First-principles data

With HISS, we obtain for V_O near the interfaces of a HfO₂/SiO₂ bilayer on Si(001) (0.3 Å into the Si from interface 1, the upper (001) face of Si against SiO2, total charge 0, reaction: among the atoms of Si-Si + HCl, a step that breaks Si-Si, Hf-Cl and O-H and forms Si-H, Si-Cl and Si-H) (remark: one path at one site in one model; an end point may not be fully relaxed; not checked against measurements) an energy of the initial state with respect to the neutral site plus free HCl of -0.93 eV.